| compound | system | method | remark | ¹⁷O C_Q [MHz] |
|---|---|---|---|---|
| a-InGaZnO4 (low density, 5.53 g/cc) | O atom (bonded to 2 Ga and 1 Zn; 3.85 Å from the defect) at an O vacancy (charge 0; the missing O was bonded to 1 In, 1 Ga and 2 Zn; nearest metals In at 1.9 Å, Zn at 2.0 Å, Zn at 2.2 Å, Ga at 2.3 Å and Zn at 3.6 Å) | HSE06 on r2SCAN geometries | such values missed their lab check; a learned potential made the glass | 4.80 |